Compound & Symmetry & Case & Functional & Remark & Result \\
\hline
gas-phase ion-pair formation e⁻ + HCOOMe → CH2OCHO⁺ + H⁻ + e⁻ & - & parent molecule: methyl formate & r2SCAN-D4//ωB97X-D3(BJ) & not checked against measurements & thermochemical threshold energy at 0 K 11.36 eV \\
δ-TaN & Fm-3m & - & TASK & not checked against measurements; the lattice has imaginary phonons at 295 K in one or more functionals & product ρλ of resistivity and mean free path (constant mean free path) 4.62 ×10⁻¹⁶ Ω m² \\
SiH₃SiH₂SiH₂_ads → SiH₂SiH₂_ads + SiH₃_ads step on the Ru/Si-terminated surface of CsCl-type RuSi(110) & - & - & harmonic transition-state theory on r2SCAN+rVV10//rev-vdW-DF2 & the same calculation in rev-vdW-DF2 missed its lab check on barriers; a bond is so stretched that an adsorbate may be little more than its pieces; the saddle has no imaginary mode on a rigid slab; an earlier saddle may be higher; further bonds break past the saddle & log10 of the backward rate constant in s⁻¹ (300 °C, per site at unit coverages) 4.1 \\
amorphous In-Ga-Zn-O (In:Ga:Zn = 3:1:2) & - & O atom (bonded to 1 In, 1 Ga and 2 Zn; 2.91 Å from the defect) at an O vacancy (charge +2; the missing O was bonded to 2 In and 2 Zn; nearest metals Zn at 2.1 Å, In at 2.4 Å, In at 2.5 Å, Zn at 2.5 Å and In at 3.2 Å) & r2SCAN & not checked against measurements; a learned potential made the glass; without the cell's charged background, about 0.2 eV higher per unit of positive charge; with the core hole its sign may differ & initial-state O 1s binding-energy shift (relative to its element's mean in the defect-free film) 0.51 eV; initial-state O 1s binding-energy shift (relative to the same atom without the defect) 0.19 eV \\
bare Cu(111) & - & Br atom (bonded to 3 Cu of the surface) of adsorbed atomic Br, coverage 1.14 per nm² & r2SCAN ΔSCF on r2SCAN+rVV10 geometries & not checked against measurements & core-level Br 3d5/2 binding-energy shift (relative to Br bonded to H in gaseous HBr, after adding the adsorbate-free surface's work function) -3.77 eV; initial-state part of the Br 3d5/2 shift (relative to Br bonded to H in gaseous HBr, after adding the adsorbate-free surface's work function) 0.24 eV; final-state (screening) part of the Br 3d5/2 shift (relative to Br bonded to H in gaseous HBr, after adding the adsorbate-free surface's work function) -4.01 eV \\
OH-terminated SiO₂(101) (α-cristobalite, single silanols, 4.9 OH nm⁻²) & - & etch step (*O)3SiF + H2(g) → (*O)2SiHF + *OH (H2 breaking the Si-O back bond), lateral cell size: 1.63 nm² & HSE06-D3(BJ)//r2SCAN+rVV10 & not checked against measurements & adsorption energy before reaction (negative if bound) -0.08 eV; reaction energy (from the separated reactants to the product) 1.36 eV; reaction energy (from the separated reactants to the product, at the best site found) 0.93 eV \\
amorphous ternary oxide containing indium and gallium in a mole ratio of 1 to 2 & - & O atom (bonded to 3 Ga; 2.82 Å from the defect) at an O vacancy holding one H (charge +1; as H on metal; the missing O was bonded to 1 In and 2 Ga; nearest metals Ga at 1.9 Å, Ga at 2.0 Å, In at 2.3 Å, In at 3.3 Å and Ga at 3.5 Å) & LAK on r2SCAN geometries & such values missed their lab check; a learned potential made the glass & quadrupole coupling C_Q of ¹⁷O 5.82 MHz \\
gas-phase dissociative ionization e⁻ + PbMe4 → PbMe3 + CH3⁺ + 2 e⁻ & - & - & CCSD(T)//ωB97X-D3(BJ) & not checked against measurements & thermochemical threshold energy at 0 K 12.28 eV \\
wurtzite gallium nitride & P6₃mc & complex of phosphorus at the nitrogen position and a missing nitrogen atom, charge 0, spin 1/2, about Cs symmetry, nucleus: Ga with 4 N at 1.94 to 1.95 Å, 3.2 Å from the atom with the most spin, mean of 2 alike & DD-PBE0 on HSE06 geometries & - & quadrupole coupling eQVzz/h of ⁶⁹Ga -2.57 MHz; net spin on the atom (in its Voronoi cell) 0.006 electrons \\
low-density non-crystalline InGaZnO₄ (mass density 5.53 g/cm³) & - & O atom (bonded to 3 Ga; 2.57 Å from the defect) at an O vacancy (charge +2; the missing O was bonded to 2 Ga and 2 Zn; nearest metals Zn at 2.1 Å, Ga at 2.3 Å, Ga at 2.4 Å, Zn at 2.4 Å and Ga at 2.9 Å) & r2SCAN & such values missed their lab check; a learned potential made the glass & quadrupole coupling C_Q of ¹⁷O 6.40 MHz; field-gradient asymmetry η 0.26 \\
the gas-phase ion-pair formation e⁻ + TaF(NH2) → Ta(NH2)⁺ + F⁻ + e⁻ & - & - & PBE0-D3(BJ)//ωB97X-D3(BJ) & not checked against measurements; a ground state's spin is unsure & thermochemical threshold energy at 0 K 9.98 eV \\
molybdenum disilicide & I4/mmm & free-standing 3.13 nm thick (001) film, 24 atomic layers thick, terminated on each side by Si 1.29 Å above the next Mo plane before relaxation, current in the [010] direction at 300 K & PBEsol on rescaled r2SCAN geometries & not checked against measurements & ballistic conductance per width 7.35 G₀/nm; ballistic conductance per cross-sectional area 0.183 ×10¹⁵ S/m²; ratio to the bulk's ballistic conductance per area 1.55; ratio to the bulk's conductivity (at the same constant relaxation time) 1.33 \\